Q: What does DFT (r2SCAN) give for Sn3Si5GeC3 (Cm)?
A: The mean Ge NN distance is 1.999 angstrom and the mean Si NN distance is 2.138 angstrom.

Task: estimate the DFT (PBEsol) result for Sn₃Ge₃SiC (Pm, no. 6) (remark: doubtful: this method may have relaxed the cell to another structure than the given one).
Answer: mean Ge NN distance 2.254 angstrom and mean Sn NN distance 2.629 angstrom

Task: estimate the DFT (r2SCAN) result for Si₂Ge₃C (Imm2, no. 44).
Answer: mean Ge NN distance 2.045 angstrom

Task: estimate the hybrid DFT (HSE06) result for CsGeFBr₂ (P2₁/m, no. 11).
Answer: mean Ge NN distance 1.824 angstrom